First-principles data

Q: What does ωB97X-D3(BJ) give for the gas-phase abstraction ReF6 + CH3 → ReF5 + CH3F?
A: The charge on Re in the first product from Hirshfeld population analysis is 0.89 e, the interatomic distance R(C-F) of the newly created bond in the second product is 1.39 Å, the MBO of the newly formed C–F bond in product 2 is 0.86 and the q_Hirshfeld(C) in product 2 is -0.01 e.